NiCrF5 (space group C2/c, no. 15) was studied in hybrid DFT (HSE06), where its net magnetic moment μ equals 0.7 μB per atom.
InV4NiSe8 (space group F-43m, no. 216) was studied in DFT (PBEsol), where its crystallographic density Dx equals 6.077 g/cc, its average nearest-neighbor distance equals 2.394 Å, its unit-cell edge length a equals 10.33 Å and its ⟨d⟩ from the V site to its 6 NNs equals 2.533 Å.
Within HSE06+D3(BJ), Sr2TeCl2 (space group P-3m1, no. 164) (on the lattice of Ca2TeCl2) is found to have a calculated direct band gap of 4.219 eV.
Within DFT (r2SCAN), VFe4AlSi2 (space group R3m, no. 160) (R3m order with 25% unlike pairs) is found to have a density of states N(E) averaged over approximately EF ± 0.4 eV of 0.390 states/eV per atom and an energy relative to the R-3m ordering with 100% unlike pairs of 100.7 meV atom⁻¹.
Hf2ZrVN4 (space group Pmmm, no. 47) (at 6 GPa) was studied in hybrid DFT (HSE06), where its volume equals 11 Å3/atom.
Within DFT (PBEsol), LiCoO2 (space group P63/mmc, no. 194) is found to have a calculated direct band gap of 0.903 eV.
Within hybrid DFT (HSE06), Pd2Pt6In (space group Imm2, no. 44) is found to have a calculated energy band gap of 0.0 eV.
Within DFT (r2SCAN), CoAg7 (space group Fm-3m, no. 225) (on the lattice of CoPd7) (remark: doubtful) is found to have a compression modulus of 215 GPa.